Ni5O8 (space group R-3m) by HSE06 → largest atomic spin magnetic moment 1.773 μ_B